cubic elemental silver (Ag) (space group Fm-3m), substitutional As on the Ag site at the (111) intrinsic stacking fault; r2SCAN (VASP); QTAIM charge of As in the site adjacent to the fault plane: -0.3 e; minimum As–Ag separation for the site nearest the fault plane: 2.915 Å; off-site shift Δr(As) at the site closest to the fault: 0.00 Å; arsenic Bader net charge away from the fault (bulk-like site): -0.3 e; d_min(As–Ag) far from the fault: 2.916 Å; off-site shift Δr(As) at a site remote from the fault: 0.00 Å
methylated amorphous SiO2 (a model of SiOCH), with 2.8 Si-CH3 and 1.4 OH per nm², reaction O-H* + Ru(EtCp)2 → O-Ru(EtCp)* + EtCpH (Ru(EtCp)2 = bis(ethylcyclopentadienyl)ruthenium) at a full inhibitor layer of butanoic acid (bound by nPrCOOH + OH* → C4H7O2* + H2O; 0.7 per nm²), 1.45 nm² cell, gas at 10 Pa; transition-state theory on rev-vdW-DF2//r2SCAN+rVV10 (remark: not checked against measurements; one patch of a glass that a learned potential made; the slab may have a lower form; with estimated vibrations); Arrhenius Ea of the reaction from the adsorbed state at 250 °C: 2.27 eV; log10[k(250 °C)/s⁻¹] for the adsorbed precursor state reacting: -8.6; log10(k_rev/s⁻¹) at 250 °C: 7.8; Arrhenius activation energy for product desorption into the gas phase at 250 °C: 1.36 eV; log10(k_des/s⁻¹) of the gaseous product at 250 °C: 6.1; log10 of the reactive sticking probability at 250 °C: -23.7